Calculated properties

r2SCAN meta-GGA gives Ca6GeO8 (space group Fm-3m, no. 225) a highest principal lattice thermal conductivity (LTC) at 300 K from an r2SCAN phonon BTE calculation of 8.71 W/(m·K). r2SCAN meta-GGA predicts that BaW2O4(AsO4)2 (space group P21/c) has a highest principal lattice thermal conductivity (LTC) at 300 K from an r2SCAN phonon BTE calculation of 3.36 W/(m·K). r2SCAN meta-GGA gives CdBeS2 (space group I-42d, no. 122) a highest principal lattice thermal conductivity (LTC) at 300 K from an r2SCAN phonon BTE calculation of 9.76 W/(m·K). r2SCAN meta-GGA gives Y2PtSe (space group P63/mmc) (temperature: 300) (remark: without scattering by electrons; metallic, and in good metals electrons carry most of the heat; the lattice part leaves out scattering by electrons, so may be too high) a highest principal lattice thermal conductivity (LTC) at 300 K from an r2SCAN phonon BTE calculation of 4.23 W/(m·K), a mean κ_lat at 300 K with no phonon–isotope scattering (r2SCAN phonon BTE) of 3.97 W/(m·K), a lattice thermal conductivity along the a axis at 300 K from the Boltzmann transport equation with r2SCAN of 3.80 W/(m·K), a lattice thermal conductivity along the b axis at 300 K (BTE, r2SCAN) of 3.80 W/(m·K) and a c-axis lattice thermal conductivity at 300 K from the Boltzmann transport equation with r2SCAN of 4.23 W/(m·K).